First-principles data

At the GGA-PBEsol level, FeHf2Re3 in R-3m, No. 166 (keeping the Hf2Mn3Fe lattice) shows a density of electronic states g(E) within roughly 0.2 eV on either side of the Fermi level of 0.997 states/eV per atom, a spin polarisation near the Fermi level of 5.86 % and a maximum site-projected spin moment of 0.569 Bohr magnetons.
According to MGGAC, ZrAg6Al in P4/mmm has a density of electronic states g(E) within roughly 0.2 eV on either side of the Fermi level of 0.315 states/eV per atom.
According to DFT-LDA, AsPbPd5 in P4/mmm, No. 123 (biaxial ε∥ = -2.4%, (001) plane) (remark: doubtful) has a density of electronic states g(E) within roughly 0.2 eV on either side of the Fermi level of 0.336 states/eV per atom and a strain-induced change in total energy of 12.86 meV/atom.
According to HSE, CuGeIn2O5 in P3m1, No. 156 has a density of electronic states g(E) within roughly 0.2 eV on either side of the Fermi level of 0.236 states/eV per atom.